Calculated properties

1. HfIr$_{2}$Zn (Fm$\bar{3}$m), aluminum incorporated on the zinc sublattice (AlZn), 1 out of 8: SOGGA (remark: doubtful) substitutional energy -0.9 eV